Calculated properties

When a neutral titanium-on-platinum antisite defect (TiPt) in TiPt in P4/mmm (32 atoms/cell) is calculated with r²SCAN, the avg. 1NN radial relaxation around the defect (+ outward, − inward) is 0.037 Å and the max. displacement of host atoms is 0.141 Å.
When a neutral H vacancy in LaHBr2 in P63/mmc (32-atom cell) is calculated with r2SCAN+D3(BJ), the avg. 1NN radial relaxation around the defect (+ outward, − inward) is 0.027 Å and the max. displacement of host atoms is 0.033 Å.
When a neutral vacancy on the aluminum sublattice (VAl) (next to 1 As and 3 Sb) in In₃Al₃As₂Sb₄ in Cm (36 atoms/cell) is calculated with r²SCAN, the avg. 1NN radial relaxation around the defect (+ outward, − inward) is -0.529 Å and the max. displacement of host atoms is 2.325 Å.
When a neutral F vacancy (next to 1 Bi, 8 F, 2 Hg and 1 Na) in NaHgBiF6 in P3 (27-atom cell) is calculated with HSE06, the avg. 1NN radial relaxation around the defect (+ outward, − inward) is 0.023 Å and the max. displacement of host atoms is 0.567 Å.
We ran r²SCAN on a neutral Zn vacancy (9-fold site) in Ni2Zn3Sn2 in P63/mmc (42-atom cell) and found that its avg. 1NN radial relaxation around the defect (+ outward, − inward) is -0.072 Å and its max. displacement of host atoms is 0.075 Å.
When a neutral vacancy on the antimony sublattice (VSb) in Sr₂Au₂Sb in C2/m (30 atoms/cell) is calculated with r²SCAN, the avg. 1NN radial relaxation around the defect (+ outward, − inward) is -0.103 Å and the max. displacement of host atoms is 0.175 Å.
When a neutral vacancy on the zinc sublattice (VZn) in Zn₂Ga in I4/mmm (27 atoms/cell) is calculated with r²SCAN, the avg. 1NN radial relaxation around the defect (+ outward, − inward) is -0.115 Å and the max. displacement of host atoms is 0.292 Å.
When a neutral O vacancy in Ba2LaRuO6 in R-3 (30-atom cell) is calculated with r²SCAN (remark: not the ground state), the avg. 1NN radial relaxation around the defect (+ outward, − inward) is 0.022 Å and the max. displacement of host atoms is 0.784 Å.
We ran r²SCAN on a neutral N-on-Si antisite in Ti4AlSiN2 in P-6m2 (32-atom cell) and found that its avg. 1NN radial relaxation around the defect (+ outward, − inward) is -0.019 Å and its max. displacement of host atoms is 0.118 Å.
When a neutral Cu-on-Pd antisite (site 2 of 5) in Pd12CuSn3 in P4/mmm (32-atom cell) is calculated with r²SCAN, the avg. 1NN radial relaxation around the defect (+ outward, − inward) is -0.040 Å and the max. displacement of host atoms is 0.067 Å.
We ran r²SCAN on a neutral selenium-on-mercury antisite defect (SeHg) in Tl₂HgSe₂ in P2₁/c (30 atoms/cell) and found that its avg. 1NN radial relaxation around the defect (+ outward, − inward) is 0.109 Å and its max. displacement of host atoms is 0.208 Å.
We ran r²SCAN on a neutral vacancy on the lanthanum sublattice (VLa) (site 2 of 2) in SrLaO in P-1 (36 atoms/cell) and found that its avg. 1NN radial relaxation around the defect (+ outward, − inward) is 0.340 Å and its max. displacement of host atoms is 0.369 Å.